Computed values

| Compound | Space group | System | Functional | Median velocity of phonons carrying heat along the best-conducting direction [km s⁻¹] | Median relaxation time τ of the heat carriers in the direction of maximum thermal conductivity [ps] |
|---|---|---|---|---|---|
| BiSbTe3 | P2/m | at 300 K | r²SCAN+rVV10 | 1.2 | 24 |